Computed values

1. bare (-111) surface of monoclinic HfO₂, surface Hf atom (bonded to 6 O, and to Cl of the adsorbate; 0.9 Å below the adsorbate-free surface's top heavy atom; one of 3 alike) beside intact adsorbed Si2Cl6, adsorption density 0.76 nm⁻²: PBEsol ΔSCF on r2SCAN+rVV10 geometries (remark: its lab check passed, but had no case like this; at best metastable, as a reacted form is lower; less sure for a transition metal in a compound) core-level Hf 4f7/2 binding-energy shift (relative to the substrate's own line) 0.17 eV